At the DD-PBE0 on HSE06 geometries level, the Sb-vacancy pair (Sb_{Ge}–Vac_{Ge}) in diamond-cubic germanium (at the measured lattice, charge -2, spin 1/2, about Cs symmetry, nucleus: Sb with 3 Ge at 2.64 to 2.65 Å, part of the defect, 3.37 Å from the atom with the most spin) (remark: probably depends on the cell's size; the isotropic part lacks core polarization) shows an A_iso(¹²¹Sb) of -23.3 MHz and an anisotropic HFCC A_dip(¹²¹Sb) (with A∥ = A_iso + 2A_dip) of -0.31 MHz.
According to r2SCAN on HSE06 geometries, Sb on N's site in wurtzite AlN in P63mc (charge +1, spin 1/2, about C3v symmetry, nucleus: Sb with 4 Al at 2.39 to 2.55 Å, part of the defect and with the most spin) (remark: the isotropic part lacks core polarization; in a test radical the isotropic part was over 25% off the all-electron value) has an A_iso(¹²¹Sb) of 14.8 MHz and an anisotropic HFCC A_dip(¹²¹Sb) (with A∥ = A_iso + 2A_dip) of 435 MHz.
At the r2SCAN on HSE06 geometries level, the Sb-vacancy pair (Sb_{Ge}–Vac_{Ge}) in rutile germanium dioxide in #136 (charge -2, spin 1/2, about C1 symmetry, nucleus: Sb with 6 O at 1.86 to 2.04 Å, part of the defect, 4.44 Å from the atom with the most spin) (remark: the isotropic part lacks core polarization; in a test radical the isotropic part was over 25% off the all-electron value) shows an A_iso(¹²¹Sb) of -6.80 MHz and an anisotropic HFCC A_dip(¹²¹Sb) (with A∥ = A_iso + 2A_dip) of 0.18 MHz.